DFT results

- Mn3Ir4Ga (Pmmm), (001) biaxial strain, ε_∥ = -2.4%, ε_⊥ = 0: HSE06 average DOS within approximately ±0.2 eV of the Fermi level 0.400 states/eV per atom, spin polarization near the Fermi level 34.24 %, largest on-site spin moment 3.829 Bohr magnetons
- Li2CrI4 (C2/m): GGA-PBEsol largest on-site spin moment 3.627 Bohr magnetons
- yttrium bismuthide (YBi) (Pm-3m): LDA (remark: without LO-TO splitting) maximum zone-center phonon frequency (no LO-TO splitting) 106 cm⁻¹
- Sr2Pb3O8 (C2/m): r²SCAN formation enthalpy -1.75 eV atom⁻¹
- LaPt2Al2 (P4/nmm): MS-B86bl average DOS within approximately ±0.2 eV of the Fermi level 0.772 states/eV per atom
- Mn4CrSi3 (I4/mcm): GGA-PBEsol total magnetic moment per atom 0.50 μB per atom
- HfTiZr2O2 (P1), under 6 GPa: r²SCAN calculated band gap E_g 0.00 eV
- Co3Cu4 (R3m): r²SCAN total magnetic moment per atom 0.77 μB per atom
- La4BiAs2Te (P-1): TASK calculated band gap E_g 0.00 eV
- Co2IrNi (P4/mmm): SOGGA11 orbital moment of the most magnetic element 0.098 Bohr magnetons
- Sc5SnSe4 (I4/m): r²SCAN calculated band gap E_g 0.00 eV
- Zr2TlN (P6_3/mmc): SevenNet-0 (machine-learned potential) volume per atom 18.1 Å³/atom
- Ga6Al2Se5S3 (P3m1), (0001) biaxial strain, ε_∥ = +3%, ε_⊥ = 0: rev-vdW-DF2 calculated minimum direct energy gap 0.657 eV
- Ag3BiGa2Se6 (I-4), with the lattice vectors of Ag3InGa2Se6: HSE06 calculated minimum direct energy gap 1.843 eV
- cubic ScPb2TaO6, under 3 GPa: AM05 electron band mass 0.27 m_e
- Al6BAs7 (R3m): PET-OMat-S (machine-learned potential) (remark: without LO-TO splitting) maximum zone-center phonon frequency (no LO-TO splitting) 612 cm⁻¹